{"formula": "cubic VCrRuGe", "sg": "F4̄3m", "xc": "r2SCAN", "g(EF) [per eV per atom]": 0.43}
{"formula": "tetragonal Rh₄PdZn₅", "sg": "P4/mmm", "xc": "r2SCAN", "g(EF) [per eV per atom]": 0.36}
{"formula": "orthorhombic SmPdSn", "sg": "Pnma", "xc": "r2SCAN", "g(EF) [per eV per atom]": 0.54}
{"formula": "tetragonal SrTa₂Ir₂", "sg": "I4/mmm", "xc": "r2SCAN", "g(EF) [per eV per atom]": 0.56}
{"formula": "FrCrVF6", "sg": "Imma", "xc": "r²SCAN+U", "g(EF) [per eV per atom]": 0.16}
{"formula": "NbAu8", "sg": "I4/mmm", "xc": "r2SCAN", "g(EF) [per eV per atom]": 0.41}
{"formula": "SrAu9In2", "sg": "R-3m", "xc": "r2SCAN", "g(EF) [per eV per atom]": 0.31}
{"formula": "Zr2PdZn2", "sg": "P4/mbm", "xc": "r2SCAN", "g(EF) [per eV per atom]": 0.70}